Simulation summary

Compound  Symmetry  System  Functional  Remark  Result
Ba2ZnN2 (001) [I4/mmm]/BaTiO3 (100) [P4mm] heterointerface  -  -  r2SCAN+rVV10 with HSE06 band edges  -  valence offset (film less substrate) 1.07 eV; conduction offset (film less substrate) -1.03 eV
BaSiF6 (10-10) [R-3m]/Ag2BaGeS4 (001) [I-42m] heterointerface  -  -  r2SCAN+rVV10 with HSE06 band edges  -  valence offset (film less substrate) -5.63 eV; conduction offset (film less substrate) 3.06 eV
GaAs (110) [F-43m]/BaTiO3 (010) [Amm2] interface, fit 3  -  -  r2SCAN+rVV10  -  work of separation 0.614 J/m²; shortest distance across 1.80 Å; interface dipole 0.444 eV
CdSe (10-10) [P6_3mc]/Ba2ZnN2 (001) [I4/mmm] heterointerface, fit 2  -  -  r2SCAN+rVV10 with HSE06 band edges  -  valence offset (film less substrate) -1.44 eV; conduction offset (film less substrate) -1.16 eV
In0.375Al0.375Ga0.25Sb/In0.8125Ga0.1875P0.8125Sb0.1875 heterojunction, (110) orientation, at the in-plane lattice constant of Al0.375Ga0.625Sb  -  -  HSE06+SOC  -  electron barrier from the first layer into the second -0.982 eV; hole barrier from the first layer into the second 0.565 eV; computed first layer's gap 0.806 eV; computed second layer's gap 0.388 eV
Ba3Nb2O8 (0001) [R-3m]/Rb2O (111) [Fm-3m] interface, fit 2  -  -  r2SCAN+rVV10  -  work of separation 0.704 J/m²; shortest distance across 2.48 Å; interface dipole 0.606 eV
Imm2 Cu2SnTe3(010) on Pnma YCuS2(001)  -  -  r2SCAN+rVV10  -  shortest distance across 2.31 Å; interface dipole 0.0315 eV
ZrO2 (101) [P4_2/nmc]/InSe (0001) [P6_3/mmc] interface  -  -  r2SCAN+rVV10  -  work of separation 0.347 J/m²; shortest distance across 3.09 Å; interface dipole 0.309 eV
Ge2Sb2Te5 (0001) [P-3m1]/MgB9N (10-11) [R-3m] interface  -  -  r2SCAN+rVV10  -  work of separation 1.18 J/m²; shortest distance across 2.30 Å; interface dipole -0.161 eV
P42/mnm TaO2(110) on Pm-3m PbTiO3(100)  -  -  r2SCAN+rVV10  this method failed a lab check: work of separation  work of separation 1.94 J/m²
CoNi3Si4  No. 6  -  r2SCAN meta-GGA  -  formation energy -0.47 eV/atom
Cd3Te2S  No. 9  carriers: holes  HSE06 with spin-orbit coupling where it matters, at 300 K  -  density-of-states mass of the holes in HSE06 0.57 mₑ